Calculated properties

Calculations on the bond-breaking step CH3CH2OH* → CH2CH2OH* + hydrogen adatom on molybdenum (110) with a preadsorbed (CH3)3CN density of 2.9 nm⁻² (in-plane cell area 1.75 nm²) with rev-vdW-DF2 (remark: this method missed its lab check on clean surfaces' barriers; the clean surface's cell may differ in width) yield a change in transition-state energy from the clean surface, with both energies relative to the gas of 0.68 eV.
Calculations on gaseous InMe2(NH3) (name: amminedimethylindium) with G0W0@ωB97X-D3(BJ)//ωB97X-D3(BJ) (remark: not checked against measurements) yield an ionization energy of occupied level 13, counted from the highest, degenerate levels grouped of 29.0 eV.